{"formula": "clean AlAs (110) facet", "case": "reaction Sb (adatom) + As (top layer) → Sb (top layer) + As (adatom) (incorporation of an adatom), 1.36 nm² cell", "xc": "r²SCAN+rVV10", "remark": "not checked against measurements", "incorporation energy (negative if favorable) [eV]": 0.53}
{"formula": "V_O defect in the interface region of a-Al2O3 on a-In3GaZn2O8", "case": "3.9 Å into the amorphous In3GaZn2O8 from interface 1, at a site bonded to 1 Ga + 2 In + 1 Zn", "xc": "HSE06", "remark": "one site in one model; one charge is only metastable; the glass itself may hold the carrier; the defect moves or rebonds away from this site; not converged with the cell's size; a lower structure may be missing; this method missed its lab check", "(+2/0) charge transition level above the VBM of amorphous In3GaZn2O8 [eV]": 2.85, "conduction band minimum of amorphous In3GaZn2O8 minus the (+2/0) charge transition level [eV]": -0.59, "(+2/0) charge transition level above the VBM of amorphous Al2O3 [eV]": 2.70, "conduction band minimum of amorphous Al2O3 minus the (+2/0) charge transition level [eV]": 2.73}
{"formula": "fcc Al symmetric tilt Σ5 (210)/[001] GB with Cd solute", "case": "one solute atom per 0.89 nm²", "xc": "RPBE", "remark": "the same calculation in r2SCAN missed its lab check", "segregation energy at the most stable site, relative to a substitutional site in bulk Al (negative = favorable segregation) [eV]": -0.48}
{"formula": "diamond cubic Si", "sg": "Fd-3m", "case": "B on Si's site next to interstitial O, in its lowest form at each charge", "xc": "DD-r²SCAN", "relaxation volume in charge state -1 with the Fermi level at the valence band maximum [Å3]": -6.1, "defect relaxation volume in charge state -1 at EF = E_CBM [Å3]": -3.4, "min. slope of formation energy vs. (001) biaxial tensile strain across orientational variants of the defect, q = -1, EF = VBM [meV/%]": 38, "biaxial strain coefficient of the defect formation energy ((001) plane, tensile positive), highest value over all orientations, charge state -1, Fermi energy at the valence-band edge [meV/%]": 53, "strain sensitivity of the defect formation energy under [110] uniaxial tensile stress, signed minimum over orientations (q = -1, Fermi level at VBM) [meV/%]": -37, "strain coefficient of the formation energy (tension positive) for uniaxial loading along [110] with free lateral relaxation, most positive over orientations, charge -1, Fermi level at EV [meV/%]": 80}
{"formula": "low-density amorphous InGaZnO4 (4.75 g/cm³)", "case": "defect-free, quenched sample 4", "xc": "HSE06 ΔSCF on r²SCAN geometries", "remark": "such values missed their lab check; a learned potential made the glass", "Δ[EB(O 1s) − EB(In 3d)] (mean binding energies, relative to crystalline In2O3) [eV]": 0.04, "average O 1s − Ga 2p core-level binding energy difference minus that of crystalline β-Ga2O3 [eV]": -0.14, "Δ[EB(O 1s) − EB(Zn 2p)] (mean binding energies, relative to crystalline ZnO) [eV]": -0.22}
{"formula": "non-polar orthorhombic (Pbcn) Hf0.5Zr0.5O2", "case": "clamped to the polar phase's (001) plane at -3% biaxial strain, in its own lowest orientation, one quasi-random Hf16Zr16O64 cell", "xc": "LDA", "remark": "not checked against measurements", "pseudocubic lattice parameter, shortest axis [Å]": 4.847, "intermediate-length cell edge in the pseudocubic setting [Å]": 5.042, "longest pseudocubic lattice parameter [Å]": 5.723}
{"formula": "electron-induced heterolytic cleavage BF3(OH2) → BF2(OH2)⁺ + F⁻ in the gas phase", "xc": "CCSD(T)//ωB97X-D3(BJ)", "remark": "not checked against measurements", "thermochemical reaction threshold ΔE(0 K) [eV]": 9.78}
{"formula": "hydroxylated alpha-Al2O3 (0001) surface with 15.3 bridging OH groups per square nanometre", "case": "reaction O-H* + SiPh(OMe)3 → O-SiPh(OMe)2* + MeOH (first ligand exchange), 1.37 nm² cell", "xc": "r²SCAN+rVV10", "d(H–O) at the TS (bond formed) [Å]": 1.97, "d(Si–O) at the TS (bond formed) [Å]": 1.74, "TS bond length of the O–H bond that is cleaved [Å]": 0.97, "TS bond length of the Si–O bond that is cleaved [Å]": 1.78, "lower limit of the transition-state imaginary frequency [cm-1]": 908}
{"formula": "diffusion of the Cu self-interstitial along the coincidence interface of Al-terminated θ-CuAl2(001) with O-terminated α-quartz SiO2(0001)", "case": "matched at 3:5 surface cells, rotated by 15°, SiO2 strained by 3.5% and -0.4%", "xc": "PBEsol", "remark": "the same calculation in r2SCAN missed its lab check; an idealized interface", "migration energy barrier in the [010] direction [eV]": 0.87, "migration energy barrier in the [-100] direction [eV]": 0.87, "migration barrier along the easiest direction, referenced to bulk [eV]": 0.20, "migration barrier in the easiest direction minus the bulk's, plus the segregation energy [eV]": -0.75}
{"formula": "the gas-phase dissociative electron attachment e⁻ + TaF3 → TaF2⁻ + F", "xc": "B2GP-PLYP-D3(BJ)//ωB97X-D3(BJ)", "remark": "not checked against measurements; a ground state's spin is unsure", "thermochemical reaction threshold ΔE(0 K) [eV]": 5.22}
{"formula": "gas-phase dissociative ionization e⁻ + InH2(NMe2) → InH2⁺ + NMe2 + 2 e⁻", "xc": "r²SCAN-D4//ωB97X-D3(BJ)", "remark": "not checked against measurements", "thermochemical reaction threshold ΔE(0 K) [eV]": 9.26}
{"formula": "Cu2O(100) with 5.6×10¹⁴ cm⁻² bridging OH (copper native oxide model)", "case": "reaction [C2H5O]* + HfCl4 → Cl* + [C2H5O]HfCl3 at a full inhibitor layer of ethanol (bound by EtOH + OH* → C2H5O* + H2O; 5.6 per nm²), 1.43 nm² cell", "xc": "HSE06-D3(BJ)//r²SCAN+rVV10", "remark": "not checked against measurements; other bonds change too", "energy change of reaction from isolated reactants to adsorbed products [eV]": -1.37}